We ran r²SCAN-D4//ωB97X-D3(BJ) on the gas-phase dissociative electron attachment e⁻ + Co(CO)(NO)(py) → Co(CO)(py)⁻ + NO (py: pyridine) (remark: not checked against measurements; a ground state's spin is unsure) and found that its Eth (thermochemical, 0 K) is 1.35 eV.
When the gas-phase dissociative electron attachment e⁻ + Ni(O2CH)2 → Ni(O2CH)⁻ + O2CH is calculated with CCSD(T)//ωB97X-D3(BJ) (remark: not checked against measurements; a ground state's spin is unsure), the Eth (thermochemical, 0 K) is 3.75 eV.
We ran ωB97M-V//ωB97X-D3(BJ) on the gas-phase dissociative ionization e⁻ + Cu(nacnac)(OH2) → Cu(OH2) + nacnac⁺ (rearranged) + 2 e⁻ (nacnac: N,N'-dimethyl-2,4-pentanediiminato) (remark: not checked against measurements) and found that its Eth (thermochemical, 0 K) is 8.03 eV.
We ran ωB97M-V//ωB97X-D3(BJ) on the gas-phase ion-pair formation e⁻ + Ni(OH)(dmamp) → Ni(dmamp)⁺ + OH⁻ + e⁻ (dmamp: 1-dimethylamino-2-methyl-2-propoxo) (remark: not checked against measurements) and found that its Eth (thermochemical, 0 K) is 8.80 eV.
When the gas-phase dissociative ionization e⁻ + Cr(CO)5(SMe2) → Cr(CO)4(SMe2)⁺ + CO + 2 e⁻ is calculated with PBE0-D3(BJ)//ωB97X-D3(BJ) (remark: not checked against measurements; the double hybrid and the other functionals disagree; a ground state's spin is unsure), the Eth (thermochemical, 0 K) is 8.68 eV.
When the gas-phase dissociative electron attachment e⁻ + InMe(NEt2) → InMe + NEt2⁻ is calculated with CCSD(T)//ωB97X-D3(BJ) (remark: not checked against measurements), the Eth (thermochemical, 0 K) is 0.36 eV.
We ran B2GP-PLYP-D3(BJ)//ωB97X-D3(BJ) on the gas-phase dissociative ionization e⁻ + AsH2(NMe2) → AsH2 + NMe2⁺ (rearranged) + 2 e⁻ (remark: not checked against measurements) and found that its Eth (thermochemical, 0 K) is 8.02 eV.
When the gas-phase ion-pair formation e⁻ + Ru(dmae) → Ru⁻ + dmae⁺ (rearranged) + e⁻ (dmae: 2-dimethylaminoethoxo) is calculated with CCSD(T)//ωB97X-D3(BJ) (remark: not checked against measurements; a ground state's spin is unsure; spin-contaminated; an atom's spin-orbit lowering may be too small), the Eth (thermochemical, 0 K) is 7.00 eV.
When the gas-phase dissociative electron attachment e⁻ + Sb(tBu)Cl2 → SbCl2⁻ + tBu is calculated with CCSD(T)//ωB97X-D3(BJ) (remark: not checked against measurements; a ground state's spin is unsure), the Eth (thermochemical, 0 K) is 0.43 eV.
We ran PBE0-D3(BJ)//ωB97X-D3(BJ) on the gas-phase dissociative ionization e⁻ + BMe(NMe2) → BMe + NMe2⁺ (rearranged) + 2 e⁻ (remark: not checked against measurements) and found that its Eth (thermochemical, 0 K) is 10.22 eV.
We ran r²SCAN-D4//ωB97X-D3(BJ) on the hfac⁺ (rearranged) + Pd(NH2) + 2 e⁻ dissociative-ionization channel of e⁻ + Pd(NH2)(hfac) in the gas phase (hfac: hexafluoroacetylacetonato) (remark: not checked against measurements) and found that its Eth (thermochemical, 0 K) is 13.55 eV.
We ran CCSD(T)//ωB97X-D3(BJ) on the gas-phase dissociative ionization e⁻ + GeEt2Cl2 → GeEtCl2 + C2H5⁺ + 2 e⁻ (remark: not checked against measurements) and found that its Eth (thermochemical, 0 K) is 11.41 eV.
We ran B2GP-PLYP-D3(BJ)//ωB97X-D3(BJ) on the gas-phase dissociative ionization e⁻ + Co(acac)(CO) → Co(CO) + acac⁺ (rearranged) + 2 e⁻ (acac: acetylacetonato) (remark: not checked against measurements) and found that its Eth (thermochemical, 0 K) is 13.25 eV.
We ran CCSD(T)//ωB97X-D3(BJ) on the gas-phase ion-pair formation e⁻ + InBr3(SMe2) → InBr3⁻ + Me2S⁺ + e⁻ (remark: not checked against measurements) and found that its Eth (thermochemical, 0 K) is 7.31 eV.
When the gas-phase dissociative ionization e⁻ + CuCp(NH3) → Cu(NH3)⁺ + Cp + 2 e⁻ is calculated with CCSD(T)//ωB97X-D3(BJ) (remark: not checked against measurements), the Eth (thermochemical, 0 K) is 9.36 eV.
We ran B2GP-PLYP-D3(BJ)//ωB97X-D3(BJ) on the gas-phase dissociative ionization e⁻ + Hf(OMe)4(NMe3) → Hf(OMe)3(NMe3) + OCH3⁺ (rearranged) + 2 e⁻ (remark: not checked against measurements) and found that its Eth (thermochemical, 0 K) is 12.42 eV.
We ran PBE0-D3(BJ)//ωB97X-D3(BJ) on the gas-phase dissociative ionization e⁻ + La(NMe2)3 → La(NMe2)2⁺ + NMe2 + 2 e⁻ (remark: not checked against measurements) and found that its Eth (thermochemical, 0 K) is 7.87 eV.
When the gas-phase dissociative electron attachment e⁻ + SnH3(hmds) → SnH2(hmds) + H⁻ (hmds: bis(trimethylsilyl)amido) is calculated with r²SCAN-D4//ωB97X-D3(BJ) (remark: not checked against measurements), the Eth (thermochemical, 0 K) is 2.30 eV.
When the ionizing collision of an electron with a free Ga(SiCl3)Cl2 molecule producing Ga(SiCl3)Cl + Cl⁺ + 2e is calculated with CCSD(T)//ωB97X-D3(BJ) (remark: not checked against measurements), the Eth (thermochemical, 0 K) is 17.13 eV.
We ran PBE0-D3(BJ)//ωB97X-D3(BJ) on the gas-phase ion-pair formation e⁻ + Ti(NH2)(NMe2)2 → Ti(NH2)(NMe2)⁻ + NMe2⁺ (rearranged) + e⁻ (remark: not checked against measurements) and found that its Eth (thermochemical, 0 K) is 9.06 eV.
We ran r²SCAN-D4//ωB97X-D3(BJ) on the gas-phase dissociative ionization e⁻ + V(NtBu)F3 → V(NtBu)F2 + F⁺ + 2 e⁻ (remark: not checked against measurements; the double hybrid and the other functionals disagree) and found that its Eth (thermochemical, 0 K) is 22.95 eV.
We ran r²SCAN-D4//ωB97X-D3(BJ) on the gas-phase ion-pair formation e⁻ + Ta(CH2SiMe3)Cl4 → Ta(CH2SiMe3)Cl3⁺ + Cl⁻ + e⁻ (remark: not checked against measurements) and found that its Eth (thermochemical, 0 K) is 6.73 eV.
When the gas-phase dissociative ionization e⁻ + Cr(CO)5(NCMe) → Cr(CO)4(NCMe)⁺ + CO + 2 e⁻ (NCMe: acetonitrile) is calculated with r²SCAN-D4//ωB97X-D3(BJ) (remark: not checked against measurements; the double hybrid and the other functionals disagree; a ground state's spin is unsure), the Eth (thermochemical, 0 K) is 8.99 eV.
When the reaction MoO2Cl2(thf)(g) + e⁻ → MoOCl2(thf)(g) + O⁻(g) (thf: tetrahydrofuran) is calculated with ωB97M-V//ωB97X-D3(BJ) (remark: not checked against measurements; a ground state's spin is unsure), the Eth (thermochemical, 0 K) is 3.80 eV.